compound & symmetry & system & theory & remark & result \\
\hline
cubic Zr$_4$CN$_3$ & Pm$\bar{3}$m, no. 221 & - & r2SCAN & - & B$_0$ 256 GPa \\
orthorhombic TaNbO$_5$ & Pmm2, no. 25 & neutral Nb-on-Ta antisite (NbTa), 28-atom simulation cell, with respect to the elemental phases & PBEsol & - & defect formation energy 0.70 eV \\
trigonal TiSnSe$_4$ & P3m1, no. 156 & Cl substituting for Se (ClSe) (site 3 of 4), 1 out of 16 & PBE+D3(BJ) & doubtful & ΔE$_{sub}$ -0.90 eV \\
trigonal ZrTe$_2$ & P$\bar{3}$m1, no. 164 & 2D sheet, layer count 2 & PBE+D3(BJ) & - & mean NN distance 2.892 Å; thickness d from the bottommost to the topmost atom 10.26 Å; mean interlayer spacing ⟨d⟩ 6.597 Å \\
trigonal ZrNbCN & P3m1, no. 156 & - & PBEsol & - & calculated band gap E$_g$ 0.00 eV \\
tetragonal Zn$_2$SSe & P$\bar{4}$m2, no. 115 & neutral Cu at an interstitial site (Cu$_{\mathrm{i}}$), 32-atom simulation cell, with respect to the elemental phases & LDA & doubtful: it includes the strain energy of another functional's geometry & defect formation energy 2.66 eV \\
rhombohedral FePd$_4$ & R$\bar{3}$m, no. 166 & - & AM05 & - & density of states within about 0.4 eV of the Fermi energy 1.183 states/eV per atom; spin polarization near the Fermi level -23.24 %; highest spin magnetic moment among all atomic sites 3.041 Bohr magnetons \\
trigonal CaAl$_2$Si$_2$(11$\bar{2}$0) surface & P$\bar{3}$m1, no. 164 & 4.1 Å thick film & PBE & - & calculated E$_g$ (direct) 0.881 eV \\